HSE06 run on MgBePo₂ [P-4m2] finished: calculated density = 6.141 g/cc, mean nearest-neighbour (NN) spacing = 2.646 Å, mean separation ⟨d⟩ between beryllium and its 4 closest neighbors = 2.580 Å, mean separation ⟨d⟩ between magnesium and its 4 closest neighbors = 2.847 Å